Simulation summary

[DFT-PBEsol] AuCo2Zr2 [P4/mbm, tetragonal], V_Zr× defect, 30-atom cell: density of states within about 0.4 eV of the Fermi energy = 0.926 states/eV per atom, electron spin polarization in an energy window around E_F = -2.80 %, total spin moment per cell = 1.63 μ_B, maximum site-projected spin moment = 0.589 μ_B
[r²SCAN+rVV10] MnLaO3 [Pnma, orthorhombic], V_La× defect, 40-atom cell: total spin moment per cell = 29 μ_B, maximum site-projected spin moment = 3.273 μ_B
[MS0] WNi6Ga [P4/mmm], neutral Ga vacancy, 32-atom cell: density of states within about 0.4 eV of the Fermi energy = 0.660 states/eV per atom
[optB88-vdW] Sn2TiO4 [P42/mbc], As substituting for Sn, 1 in 8 (remark: doubtful): total spin moment per cell = 0.499 μ_B, maximum site-projected spin moment = 0.128 μ_B
[DFT-PBEsol] NbTa2Hf3C6 [P-1, triclinic], V_Ta× defect, 24-atom cell: density of states within about 0.4 eV of the Fermi energy = 0.262 states/eV per atom
[BEEF-vdW] HfZrTa2Si2 [I4mm], (100) surface, 7.6 Å film: density of states within about 0.2 eV of the Fermi energy = 1.012 states/eV per atom
[r²SCAN+rVV10] Co2FeS4 [I4_1/amd, tetragonal], Fe_Co× defect, 28-atom cell: density of states within about 0.4 eV of the Fermi energy = 0.755 states/eV per atom
[DFT-r2SCAN] Ga3BP4 [Pmm2, orthorhombic]: bulk modulus B_0 = 100 GPa
[DFT-PBEsol] Pt4Ag5 [I4/mmm]: density of states within about 0.4 eV of the Fermi energy = 0.717 states/eV per atom
[DFT-r2SCAN] Ru6Mo, slab model of the (001) surface, about 12 Å thick ({210} on the underlying cubic axes), with Ni for the outermost Ru: WF = 4.5 eV
[SevenNet-0+D3(BJ) (machine-learned potential)] Cd4SiSe6 [Cc, monoclinic], Al_Si defect, 1 in 4: substitutional energy = -0.2 eV
[DFT-PBEsol] Sn2Pd [Fm-3m, cubic], Sn_Pd× defect, 24-atom cell, Sn-rich (remark: doubtful): E_form = 0.9 eV
[DFT (LDA)] GaCuTe2, slab model of the (110) surface, about 8 Å thick, with S for the outermost Te: EA = 4.2 eV
[DFT-r2SCAN] Au2Ir6TaY7 [Imm2, orthorhombic], far pair: density of states within about 0.4 eV of the Fermi energy = 0.551 states/eV per atom, binding energy E_b of the defect pair (negative for attraction) = -0.390 eV
[DFT-r2SCAN] Al6CuNi2Rh3 [C2/m, monoclinic]: minimum atomic pair distance r_min = 2.523 Å
[WC] Sn5GeSe6 [C2/m, monoclinic], (010) surface, 12.5 Å film: theoretical bandgap = 0.7 eV
[DFT-HSE06] SnAg2SiTe4 [Fmm2, orthorhombic], Al_Sn defect, 1 in 4 (remark: doubtful: it includes the strain energy of another functional's geometry): substitutional energy = 0.2 eV
[PET-OMat-S (machine-learned potential)] YLa5C3Se3 [Cm, monoclinic]: ω_max(Γ) of the simulation cell = 390.8 cm⁻¹
[DFT-HSE06] AlZn2AgS4 [I-42m, tetragonal]: V/N = 21 Å³ per atom
[DFT-r2SCAN] Sc2Pt4AlSi [Amm2], Ag substituting for Pt (next to 2 Al, 4 Pt, 4 Sc and 1 Si), 1 in 24: lattice constant a = 7.116 Å, cell length b = 3.584 Å, c-axis length = 10.15 Å, mean distance between the dopant and its 11 nearest neighbours = 2.845 Å, relative change in volume per atom = 0.361 %
[r²SCAN+rVV10] monoclinic wolframite-type CuWO4 [P2/c], Y substituting for W, 1 in 4 (remark: not the ground state; doubtful: it includes the strain energy of another functional's geometry): substitutional energy = 1.1 eV
[r²SCAN+rVV10] SnSb2Te4 [R-3m], Cu substituting for Sn, 1 in 4: substitutional energy = 1.0 eV
[DFT-HSE06] LiYW2O8 [P2/c], S substituting for O (site 3 of 4), 6.25% S: lattice constant a = 5.013 Å, cell length b = 6.074 Å, c-axis length = 11.36 Å, mean separation between the doped site and its nearest neighbour (NN) = 2.259 Å, relative change in volume per atom = 4.799 %
[DFT-r2SCAN] CrBr2 [P4_2/mnm, tetragonal] (remark: doubtful): theoretical bandgap = 1.0 eV